Calculated properties

Calculations on orthorhombic MnFePd3Ni3 [Pmmm, #47] (uniaxially strained by +0.8% along [010]) with r2SCAN yield a maximum distance from Mn to its first-shell neighbors of 2.757 Å and an average lateral strain of -0.285 %.
Calculations on trigonal PtCu2 [P-3m1, #164] with PBEsol yield a mean atomic volume of 12.8 Å³ per atom.
With PBE, we obtain for tetragonal SrPbTi2O6 [I-42m, #121] (uniaxially strained by +1% along [001]) an average lateral strain of -0.312 %.
Calculations on orthorhombic TlBiMo2O6 [Pmm2, #25] (ε_biax = -3% in the (100) plane) with rev-vdW-DF2 (remark: doubtful) yield a strain energy per atom of 28.60 meV atom⁻¹.
With PET-OMat-S (machine-learned potential), we obtain for monoclinic Pt3PdSiGe3 [Pm, #6] a VRH shear modulus G of 48.03 GPa and a modulus of elasticity (Hill average) of 129.5 GPa.
With PBE, we obtain for SnGeTe2 [P4/mmm] (+3% biaxial strain in the (001) plane) a computed bandgap of 0.00 eV.
With PET-OMAD-S+D3(BJ) (machine-learned potential), we obtain for tetragonal SnMgO2 [P4mm, #99] (pressurized to 8 GPa) a mean atomic volume of 13.4 Å³ per atom.
Calculations on B20 MnSi [P213] (+1.6% uniaxial strain along [111]) with AM05 (remark: doubtful) yield a strain energy per atom of 3.285 meV atom⁻¹ and a σ (uniaxial, tension positive) of 5.910 GPa.